First-principles data

Calculations on the reaction Al(CH3)2Cl* → Al(CH3)2* + Cl* on Al/Ir-terminated IrAl(110) precovered with 15.6 Ir per nm² (1.02 nm² cell) with rev-vdW-DF2 (remark: the barrier may be far too high, as the path may not begin at the reactant's lowest pose) yield a stretched Al-Cl bond length in the TS geometry (bond breaking) of 2.44 Å, a magnitude of the imaginary vibrational wavenumber at the saddle point, slab kept rigid of 24 cm^-1, a net Bader charge on the adsorbate in the activated complex of 0.70 e and a ZPVE correction to the forward barrier height of 0.01 eV.